Computed values

Ge2SbS3 (P-1) / DFT-LDA / electronic density of states near the Fermi level (within about 0.4 eV) 0.201 states/eV per atom
SbAsTe₃ (Pnma), phosphorus atom occupying an arsenic lattice site, sublattice concentration 1/8 / r2SCAN+D3(BJ) / length of lattice vector a 10.20 Å / lattice parameter b 4.123 Å / cell length c 14.87 Å / mean dopant-site bond length (CN = 6) 2.825 Å / relative change in mean atomic volume -0.617 %